{"formula": "Nb2WMo", "sg": "P4/mmm", "xc": "PET-OMat-S (machine-learned potential)", "G_VRH [GPa]": 56.46, "VRH Young's modulus [GPa]": 156.0, "C11 [GPa]": 336.6, "C12 [GPa]": 160.6, "C13 [GPa]": 160.9, "C33 [GPa]": 338.4}
{"formula": "TiMo15", "sg": "Pm-3m", "xc": "PET-OMAD-S (machine-learned potential)", "G_VRH [GPa]": 89.04, "VRH Young's modulus [GPa]": 238.6, "C11 [GPa]": 411.4, "C12 [GPa]": 165.9, "C44 [GPa]": 71.67, "Poisson's ratio (Hill)": 0.340}
{"formula": "AgZnGaS3", "sg": "Cm, monoclinic", "xc": "PET-OMAD-S (machine-learned potential)", "G_VRH [GPa]": 25.18, "VRH Young's modulus [GPa]": 67.50, "Poisson's ratio (Hill)": 0.340, "longitudinal wave velocity of the polycrystalline aggregate [km/s]": 4.752, "transverse sound velocity v_t of the polycrystalline aggregate [km/s]": 2.339, "θ_D from the mean sound velocity [K]": 286.2}
{"formula": "Zr4N3", "sg": "R-3m, rhombohedral", "xc": "PET-MAD-S 1.6 (machine-learned potential)", "G_VRH [GPa]": 100.1, "VRH Young's modulus [GPa]": 249.4, "C11 [GPa]": 310.4, "C12 [GPa]": 82.37, "C13 [GPa]": 98.99, "C33 [GPa]": 293.4}
{"formula": "Hf3PtS4Te4", "sg": "R3m", "xc": "MACE-MPA-0 (machine-learned potential)", "G_VRH [GPa]": 13.85, "VRH Young's modulus [GPa]": 36.26, "C11 [GPa]": 48.43, "C12 [GPa]": 20.68, "C13 [GPa]": 20.95, "C33 [GPa]": 64.98}
{"formula": "SrPdSe", "sg": "I41md, tetragonal", "xc": "PET-OMat-S (machine-learned potential)", "G_VRH [GPa]": 20.28, "VRH Young's modulus [GPa]": 54.59, "C11 [GPa]": 85.07, "C12 [GPa]": 35.75, "C13 [GPa]": 47.59, "C33 [GPa]": 107.7}
{"formula": "cubic Li2S", "xc": "PET-OMat-S (machine-learned potential)", "G_VRH [GPa]": 32.71, "VRH Young's modulus [GPa]": 77.34, "C11 [GPa]": 84.32, "C12 [GPa]": 18.69, "C44 [GPa]": 32.64, "Poisson's ratio (Hill)": 0.182}
{"formula": "Zr2Ta2NbRu", "sg": "C2/m", "xc": "PET-OMat-S (machine-learned potential)", "G_VRH [GPa]": 56.19, "VRH Young's modulus [GPa]": 151.1, "Poisson's ratio (Hill)": 0.344, "longitudinal wave velocity of the polycrystalline aggregate [km/s]": 4.749, "transverse sound velocity v_t of the polycrystalline aggregate [km/s]": 2.314, "θ_D from the mean sound velocity [K]": 287.7}
{"formula": "La2CrAlO6", "sg": "P4/mmm, tetragonal", "xc": "CHGNet 0.3.0 (machine-learned potential)", "remark": "not the ground state", "G_VRH [GPa]": 81.80, "VRH Young's modulus [GPa]": 211.7, "C11 [GPa]": 287.2, "C12 [GPa]": 117.2, "C13 [GPa]": 112.9, "C33 [GPa]": 280.8}
{"formula": "Co4Fe", "sg": "R-3m, rhombohedral", "xc": "EAM (force field)", "G_VRH [GPa]": 52.62, "VRH Young's modulus [GPa]": 142.7, "C11 [GPa]": 273.5, "C12 [GPa]": 125.4, "C13 [GPa]": 96.95, "C33 [GPa]": 296.0}
{"formula": "NiAu5Ga2Bi2", "sg": "P3m1, trigonal", "xc": "PET-OMat-S (machine-learned potential)", "remark": "doubtful: it relaxed to a cell whose proportions differ from the given one's by over 8%", "G_VRH [GPa]": 8.83, "VRH Young's modulus [GPa]": 25.22, "C11 [GPa]": 84.09, "C12 [GPa]": 63.86, "C13 [GPa]": 48.31, "C33 [GPa]": 60.85}
{"formula": "PdNiCuIn", "sg": "Pmmm, orthorhombic", "xc": "SevenNet-0 (machine-learned potential)", "G_VRH [GPa]": 31.44, "VRH Young's modulus [GPa]": 87.73, "Poisson's ratio (Hill)": 0.395, "longitudinal wave velocity of the polycrystalline aggregate [km/s]": 4.307, "transverse sound velocity v_t of the polycrystalline aggregate [km/s]": 1.792, "θ_D from the mean sound velocity [K]": 247.1}
{"formula": "Ba2MgSeO6", "sg": "Fm-3m", "xc": "MACE-MPA-0 (machine-learned potential)", "G_VRH [GPa]": 68.96, "VRH Young's modulus [GPa]": 173.4, "C11 [GPa]": 173.0, "C12 [GPa]": 91.97, "C44 [GPa]": 98.48, "Poisson's ratio (Hill)": 0.257}
{"formula": "Ti5Ni6Cu", "sg": "Immm, orthorhombic", "xc": "MACE-MPA-0 (machine-learned potential)", "G_VRH [GPa]": 29.11, "VRH Young's modulus [GPa]": 81.69, "Poisson's ratio (Hill)": 0.403, "longitudinal wave velocity of the polycrystalline aggregate [km/s]": 5.128, "transverse sound velocity v_t of the polycrystalline aggregate [km/s]": 2.067, "θ_D from the mean sound velocity [K]": 294.1}
{"formula": "KTaO2", "sg": "R3m, rhombohedral", "xc": "DFT-LDA", "G_VRH [GPa]": 103.6, "VRH Young's modulus [GPa]": 258.7, "C11 [GPa]": 375.5, "C12 [GPa]": 109.4, "C13 [GPa]": 58.89}
{"formula": "Ga4Al4P5As3", "sg": "Pmm2, orthorhombic", "xc": "GFN1-xTB (tight binding)", "G_VRH [GPa]": 32.17, "VRH Young's modulus [GPa]": 81.40, "Poisson's ratio (Hill)": 0.265, "empirical-model Hv [GPa]": 4.858, "longitudinal wave velocity of the polycrystalline aggregate [km/s]": 5.292, "transverse sound velocity v_t of the polycrystalline aggregate [km/s]": 2.992}
{"formula": "SnBrI", "sg": "Pnma", "xc": "r2SCAN+rVV10", "G_VRH [GPa]": 9.41, "VRH Young's modulus [GPa]": 23.41, "Poisson's ratio (Hill)": 0.244}
{"formula": "TlYbBr3", "sg": "Pm-3m, cubic", "xc": "WC", "G_VRH [GPa]": 9.48, "VRH Young's modulus [GPa]": 24.88, "C11 [GPa]": 58.86, "C12 [GPa]": 3.64, "C44 [GPa]": 3.72, "Poisson's ratio (Hill)": 0.312}
{"formula": "Ga5Al3N6As2", "sg": "Cm", "xc": "PET-OMat-S (machine-learned potential)", "G_VRH [GPa]": 66.35, "VRH Young's modulus [GPa]": 169.7, "Poisson's ratio (Hill)": 0.279, "empirical-model Hv [GPa]": 10.02, "longitudinal wave velocity of the polycrystalline aggregate [km/s]": 6.573, "transverse sound velocity v_t of the polycrystalline aggregate [km/s]": 3.641}
{"formula": "LiFeF6", "sg": "R-3, rhombohedral", "xc": "DFT (PBEsol)", "G_VRH [GPa]": 4.93, "VRH Young's modulus [GPa]": 12.57, "C11 [GPa]": 8.93, "C12 [GPa]": 3.58, "C13 [GPa]": 5.86, "C33 [GPa]": 61.95}
{"formula": "CdSc2HfO6", "sg": "P-6m2, hexagonal", "xc": "SevenNet-0 (machine-learned potential)", "G_VRH [GPa]": 20.77, "VRH Young's modulus [GPa]": 59.04, "C11 [GPa]": 216.5, "C12 [GPa]": 202.7, "C13 [GPa]": 84.47, "C33 [GPa]": 111.9}
{"formula": "Mg3Y4Fe2", "sg": "P2/m, monoclinic", "xc": "MACE-MPA-0 (machine-learned potential)", "G_VRH [GPa]": 23.24, "VRH Young's modulus [GPa]": 58.40, "Poisson's ratio (Hill)": 0.257, "longitudinal wave velocity of the polycrystalline aggregate [km/s]": 4.193, "transverse sound velocity v_t of the polycrystalline aggregate [km/s]": 2.399, "θ_D from the mean sound velocity [K]": 272.6}
{"formula": "ZnPb3S4", "sg": "R-3m, rhombohedral", "xc": "PET-OMAD-S (machine-learned potential)", "G_VRH [GPa]": 11.65, "VRH Young's modulus [GPa]": 32.83, "C11 [GPa]": 65.12, "C12 [GPa]": 60.34, "C13 [GPa]": 48.96, "C33 [GPa]": 102.3}
{"formula": "Mn3Co2Ni7", "sg": "Pmmm", "xc": "MEAM (force field)", "G_VRH [GPa]": 72.92, "VRH Young's modulus [GPa]": 192.6, "Poisson's ratio (Hill)": 0.321, "longitudinal wave velocity of the polycrystalline aggregate [km/s]": 5.699, "transverse sound velocity v_t of the polycrystalline aggregate [km/s]": 2.927, "θ_D from the mean sound velocity [K]": 435.2}
{"formula": "LaBiAl2O6", "sg": "P4/mmm, tetragonal", "xc": "SevenNet-0 (machine-learned potential)", "G_VRH [GPa]": 108.1, "VRH Young's modulus [GPa]": 274.3, "C11 [GPa]": 309.7, "C12 [GPa]": 136.3, "C13 [GPa]": 138.8, "C33 [GPa]": 331.9}
{"formula": "TiAl7", "sg": "Fm-3m", "xc": "r2SCAN meta-GGA", "remark": "doubtful", "G_VRH [GPa]": 40.04, "VRH Young's modulus [GPa]": 106.2, "C44 [GPa]": 46.61, "Poisson's ratio (Hill)": 0.326, "longitudinal wave velocity of the polycrystalline aggregate [km/s]": 7.079, "transverse sound velocity v_t of the polycrystalline aggregate [km/s]": 3.596}
{"formula": "ZnAl4As4Te", "sg": "R3m, rhombohedral", "xc": "MACE-MPA-0 (machine-learned potential)", "G_VRH [GPa]": 29.86, "VRH Young's modulus [GPa]": 78.72, "C11 [GPa]": 120.9, "C12 [GPa]": 53.03, "C13 [GPa]": 43.01, "C33 [GPa]": 130.0}
{"formula": "Ca2Rh3P", "sg": "R-3m, rhombohedral", "xc": "PET-OMat-S (machine-learned potential)", "G_VRH [GPa]": 43.82, "VRH Young's modulus [GPa]": 117.0, "C11 [GPa]": 194.5, "C12 [GPa]": 77.26, "C13 [GPa]": 80.64, "C33 [GPa]": 202.5}
{"formula": "ordered Si0.5Ge0.5", "sg": "P63mc, hexagonal", "xc": "DFT (PBEsol)", "G_VRH [GPa]": 57.03, "VRH Young's modulus [GPa]": 138.6, "C11 [GPa]": 163.9, "C12 [GPa]": 46.46, "C13 [GPa]": 32.58}
{"formula": "Cs3SO4H", "sg": "P-43m, cubic", "case": "cell parameters taken from Cs3SO4F", "xc": "SevenNet-l3i5 (machine-learned potential)", "G_VRH [GPa]": 11.86, "VRH Young's modulus [GPa]": 30.37, "C11 [GPa]": 38.43, "C12 [GPa]": 15.38, "C44 [GPa]": 12.08, "Poisson's ratio (Hill)": 0.281}
{"formula": "Ga2Au2Sn", "sg": "P3m1, trigonal", "xc": "PET-MAD-S 1.6 (machine-learned potential)", "G_VRH [GPa]": 4.37, "VRH Young's modulus [GPa]": 12.87, "C11 [GPa]": 83.67, "C12 [GPa]": 69.80, "C13 [GPa]": 70.60, "C33 [GPa]": 86.34}
{"formula": "Mg3BN3", "sg": "P63/mmc, hexagonal", "xc": "DFT (PBEsol)", "G_VRH [GPa]": 36.80, "VRH Young's modulus [GPa]": 98.92, "C11 [GPa]": 158.5, "C12 [GPa]": 89.74, "C13 [GPa]": 57.10}